1. amorphous indium gallium zinc oxide with an atomic ratio of In:Ga:Zn = 2:3:1, 36 Ga atoms, melt-quench model no. 8, without defects: DFT (r2SCAN) (remark: not checked against measurements; a learned potential made the glass) mean initial-state Ga 1s binding-energy shift (of the 20 bonded to 4 O, relative to the mean of all) -0.01 eV, mean initial-state Ga 1s binding-energy shift (of the 16 bonded to 5 O, relative to the mean of all) 0.02 eV
2. amorphous Ga-Zn oxide (Ga:Zn = 2:1), 48 Ga atoms, defect-free, quenched sample 7: DFT (r2SCAN) (remark: not checked against measurements; a learned potential made the glass) mean initial-state Ga 1s binding-energy shift (of the 42 bonded to 4 O, relative to the mean of all) 0.02 eV, mean initial-state Ga 1s binding-energy shift (of the 6 bonded to 5 O, relative to the mean of all) -0.14 eV